Simulation summary

Si3Ge5 (Pmm2), neutral Si vacancy (next to 3 Ge and 1 Si), under +0.75% of biaxial strain in the (100) plane ({110} on the underlying cubic axes), 32-atom cell, Ge-rich / SCAN (remark: doubtful: it includes the strain energy of another functional's geometry) / formation energy E_f 3.51 eV
InGa3Al2P6 (No. 115), neutral aluminum antisite on the phosphorus site (site 1 of 3), 24 atoms per supercell / PBE (remark: doubtful: the moment doesn't fit the electron count, so bands are partly filled on this k-mesh) / total magnetic moment per cell 0.506 Bohr magnetons / largest local magnetic moment (spin contribution) 0.234 Bohr magnetons